First-principles data

1. gaseous Sc(MeCp)3, name: tris(methylcyclopentadienyl)scandium: ωB97X-D3(BJ) shortest central atom–ligand distance d(Sc–C) 2.504 angstrom, maximum centre-to-ligand Sc–C distance 2.625 angstrom, MeCp-Sc-MeCp angle 120 degrees